Simulation summary

* near-surface diffusion of H deeper into Co/Si-terminated CoSi2(110), most weakly bound H of a 9.9 atoms/nm² adlayer (8 per cell), others left on the surface, from its most stable site ≤2.15 Å deep to the most stable one 2.15–4.3 Å deep, no tunneling: RPBE + harmonic transition-state theory on rescaled rev-vdW-DF2 geometries and vibrations (remark: not checked against measurements) base-10 logarithm of the rate constant in s⁻¹ at 200 °C 10.6, base-10 logarithm of the rate constant in s⁻¹ at 300 °C 11.0, base-10 logarithm of the rate constant in s⁻¹ at 400 °C 11.3